Calculated properties

Q: What does r2SCAN meta-GGA give for a neutral Se vacancy in Tl2HgSe2 (space group P21/c) (30-atom cell)?
A: The mean outward shift of the defect site's first shell of neighbours is -1.175 Å and the largest shift of a host atom is 1.257 Å.